{"formula": "Si0.5Ge0.5(100), with OH on each dimer's Si and H on its Ge, on alternate sides of the row", "case": "N atom (in C8H25N4Zr; bonded to H, 2 C and Zr) of reacted Zr(NMe2)4 (turned into C8H25N4Zr (with H from the slab, on O)), coverage 0.82 per nm²", "xc": "r²SCAN+rVV10", "remark": "one random arrangement of the alloy; other products may be lower", "bond length N-H [Å]": 1.02, "bond length N-C [Å]": 1.47, "bond length N-Zr [Å]": 2.54, "height above the adsorbate-free surface's top heavy atom [Å]": 2.1}
{"formula": "β-Si3N4(0001) surface with 6.0 NH2 and 6.0 NH groups per nm²", "case": "surface N atom (bonded to H and Si, and to Si of the adsorbate; donating an H bond to N; level with the adsorbate-free surface's top heavy atom) beside the adsorbed product of the step N-Si(SiCl3)Cl2* + N2H4 → N-Si(SiCl3)Cl(NHNH2)* + HCl (earlier: Si2Cl6 binds at N-H and loses Cl as HCl; SiCl3 = trichlorosilyl), adsorbate coverage of 0.67 per nm²", "xc": "r²SCAN+rVV10", "remark": "the product may have lower forms", "bond length N-H [Å]": 1.03, "bond length N-Si [Å]": 1.74, "bond length N-Si (to the adsorbate) [Å]": 1.67, "hydrogen-bond length from H to its acceptor (donated to N) [Å]": 1.88}
{"formula": "α-cristobalite SiO2(101) surface with 2.4 OSi(CH3)3 and 2.4 OH groups per nm²", "case": "N atom (in NH; bonded to H, and to C and Si of the surface; accepting an H bond from O, donating an H bond to O) of reacted NH (turned into CH4N (with CH3 from the slab, on Si)), adsorbate coverage of 0.61 per nm²", "xc": "r²SCAN+rVV10", "remark": "one of several forms of this termination; other products may be lower", "bond length N-H [Å]": 1.02, "bond length N-C (to the surface) [Å]": 1.47, "bond length N-Si (to the surface) [Å]": 1.75, "hydrogen-bond length from H to its acceptor (accepted from O) [Å]": 1.67, "hydrogen-bond length from H to its acceptor (donated to O) [Å]": 2.27, "height above the adsorbate-free surface's top heavy atom [Å]": -2.0}